First-principles data

[r2SCAN+rVV10] Al0.6Si0.4O1.093N0.404 glass (remark: a learned potential made the glass): mean Born charge (Al) = 2.75 e, mean Born charge (N) = -2.17 e, mean Born charge (O) = -1.86 e, mean Born charge (Si) = 3.14 e
[r2SCAN+rVV10] amorphous Al63Si32Ti5 oxide (remark: a learned potential made the glass): mean Born charge (Al) = 2.77 e, mean Born charge (O) = -1.77 e, mean Born charge (Si) = 3.23 e, mean Born charge (Ti) = 3.91 e
[r2SCAN+rVV10] amorphous In77Zn23 oxide (remark: a learned potential made the glass): mean Born charge (In) = 3.23 e, mean Born charge (O) = -2.15 e, mean Born charge (Zn) = 2.16 e
[r2SCAN+rVV10] amorphous Ge19Se47S22Te12 (remark: a learned potential made the glass): mean Born charge (Ge) = 2.51 e, mean Born charge (S) = -1.20 e, mean Born charge (Se) = -0.62 e, mean Born charge (Te) = 0.67 e
[r2SCAN+rVV10] La0.6Zr0.4O1.576N0.083 glass (remark: a learned potential made the glass): mean Born charge (La) = 4.15 e, mean Born charge (N) = -3.12 e, mean Born charge (O) = -2.65 e, mean Born charge (Zr) = 4.85 e
[r2SCAN+rVV10] Ge29As22Se27S22 glass (at.%) (remark: a learned potential made the glass): mean Born charge (As) = 0.25 e, mean Born charge (Ge) = 2.28 e, mean Born charge (S) = -1.65 e, mean Born charge (Se) = -1.36 e
[r2SCAN+rVV10] (Ga2O3)0.835(MgO)0.165 glass (remark: a learned potential made the glass): mean Born charge (Ga) = 2.91 e, mean Born charge (Mg) = 2.13 e, mean Born charge (O) = -1.95 e
[r2SCAN+rVV10] amorphous Si46Sn15Te39 (remark: a learned potential made the glass): mean Born charge (Si) = 0.67 e, mean Born charge (Sn) = 2.74 e, mean Born charge (Te) = -1.85 e
[r2SCAN+rVV10] (HfO2)0.414(Al2O3)0.183(SiO2)0.308(ZrO2)0.095 glass (remark: a learned potential made the glass): mean Born charge (Al) = 2.91 e, mean Born charge (Hf) = 4.66 e, mean Born charge (O) = -2.06 e, mean Born charge (Si) = 3.39 e, mean Born charge (Zr) = 4.67 e
[r2SCAN+rVV10] (GeO2)0.1(TeO2)0.9 glass (remark: a learned potential made the glass): mean Born charge (Ge) = 4.17 e, mean Born charge (O) = -2.19 e, mean Born charge (Te) = 4.40 e
[r2SCAN+rVV10] (B2O3)0.493(BaO)0.254(SiO2)0.254 glass (remark: a learned potential made the glass): mean Born charge (B) = 2.21 e, mean Born charge (Ba) = 2.63 e, mean Born charge (O) = -1.63 e, mean Born charge (Si) = 3.23 e
[r2SCAN+rVV10] (SnO2)0.465(In2O3)0.17(SiO2)0.277(Ga2O3)0.088 glass (remark: a learned potential made the glass): mean Born charge (Ga) = 3.02 e, mean Born charge (In) = 3.31 e, mean Born charge (O) = -1.95 e, mean Born charge (Si) = 3.32 e, mean Born charge (Sn) = 3.96 e
[r2SCAN+rVV10] Si28Te72 glass (at.%) (remark: a learned potential made the glass): mean Born charge (Si) = 1.80 e, mean Born charge (Te) = -0.70 e
[r2SCAN+rVV10] amorphous Si67Zr17Al9Ca7 oxynitride with 28% N (remark: a learned potential made the glass): mean Born charge (Al) = 2.77 e, mean Born charge (Ca) = 2.50 e, mean Born charge (N) = -2.32 e, mean Born charge (O) = -1.95 e, mean Born charge (Si) = 3.30 e, mean Born charge (Zr) = 4.49 e
[r2SCAN+rVV10] (ZrO2)0.9(GeO2)0.05(TeO2)0.05 glass (remark: a learned potential made the glass): mean Born charge (Ge) = 3.85 e, mean Born charge (O) = -2.54 e, mean Born charge (Te) = 4.55 e, mean Born charge (Zr) = 5.18 e
[r2SCAN+rVV10] (HfO2)0.75(Y2O3)0.212(Nb2O5)0.037 glass (remark: a learned potential made the glass): mean Born charge (Hf) = 4.89 e, mean Born charge (Nb) = 5.54 e, mean Born charge (O) = -2.47 e, mean Born charge (Y) = 3.90 e
[r2SCAN+rVV10] Ge48Se15S37 glass (at.%) (remark: a learned potential made the glass): mean Born charge (Ge) = 2.13 e, mean Born charge (S) = -2.02 e, mean Born charge (Se) = -1.75 e
[r2SCAN+rVV10] (La2O3)0.84(Al2O3)0.16 glass (remark: a learned potential made the glass): mean Born charge (Al) = 2.57 e, mean Born charge (La) = 4.01 e, mean Born charge (O) = -2.52 e
[r2SCAN+rVV10] Si0.58Al0.33Sr0.09O1.122N0.415 glass (remark: a learned potential made the glass): mean Born charge (Al) = 2.71 e, mean Born charge (N) = -2.14 e, mean Born charge (O) = -1.82 e, mean Born charge (Si) = 3.12 e, mean Born charge (Sr) = 2.52 e
[r2SCAN+rVV10] (SiO2)0.54(B2O3)0.255(Al2O3)0.204 glass (remark: a learned potential made the glass): mean Born charge (Al) = 2.70 e, mean Born charge (B) = 2.18 e, mean Born charge (O) = -1.60 e, mean Born charge (Si) = 3.15 e
[r2SCAN+rVV10] La0.51Al0.34Zr0.15O1.225N0.233 glass (remark: a learned potential made the glass): mean Born charge (Al) = 2.66 e, mean Born charge (La) = 4.05 e, mean Born charge (N) = -2.85 e, mean Born charge (O) = -2.41 e, mean Born charge (Zr) = 4.35 e
[r2SCAN+rVV10] (SiO2)0.958(Al2O3)0.042 glass (remark: a learned potential made the glass; the cells have voids): mean Born charge (Al) = 2.59 e, mean Born charge (O) = -1.61 e, mean Born charge (Si) = 3.20 e
[r2SCAN+rVV10] amorphous Zn39In31Zr30 oxide (remark: a learned potential made the glass): mean Born charge (In) = 3.31 e, mean Born charge (O) = -2.30 e, mean Born charge (Zn) = 2.17 e, mean Born charge (Zr) = 4.95 e
[r2SCAN+rVV10] (SnO2)0.52(ZnO)0.28(GeO2)0.2 glass (remark: a learned potential made the glass): mean Born charge (Ge) = 3.60 e, mean Born charge (O) = -1.99 e, mean Born charge (Sn) = 4.03 e, mean Born charge (Zn) = 2.22 e